DFT results

Calculations on a Zn atom (neighbours O at 1.90, 1.93 and 2.04 Å; H at 1.71 Å; nearest metal Zn at 2.79 Å; 1.71 Å from the defect) at interstitial H (charge 0; as H on metal; nearest metals Zn at 1.7 Å, Zn at 1.7 Å, Ga at 2.8 Å, In at 3.1 Å and In at 3.2 Å) in amorphous InGaZnO4 generated with a cooling rate of 3 K/ps with r²SCAN (remark: a learned potential made the glass; the structure isn't a minimum in HSE06; the isotropic part lacks core polarization; this form is never the stable one in HSE06) yield a Fermi contact term a_iso for ⁶⁷Zn of 1.1 MHz, a ⁶⁷Zn hyperfine tensor eigenvalue closest to zero of -0.9 MHz, a ⁶⁷Zn HFC tensor principal value of intermediate magnitude of -11.3 MHz and a ⁶⁷Zn hyperfine principal value (largest in magnitude) of 15.4 MHz.
Calculations on a Zn atom (neighbours O at 1.88, 1.96 and 2.08 Å; nearest metal Ga at 2.58 Å; 2.09 Å from the defect) at an O vacancy (charge +1; the missing O was bonded to 2 Ga and 1 Zn; nearest metals Ga at 1.5 Å, Ga at 2.0 Å, Zn at 2.1 Å, Ga at 3.3 Å and Ga at 3.4 Å) in amorphous gallium-zinc oxide (1:1 Ga:Zn) with HSE06 on r²SCAN geometries (remark: not checked against measurements; a learned potential made the glass; the isotropic part lacks core polarization; this form is never the stable one in HSE06) yield a Fermi contact term a_iso for ⁶⁷Zn of 222 MHz, a ⁶⁷Zn hyperfine tensor eigenvalue closest to zero of 207 MHz, a ⁶⁷Zn HFC tensor principal value of intermediate magnitude of 211 MHz and a ⁶⁷Zn hyperfine principal value (largest in magnitude) of 248 MHz.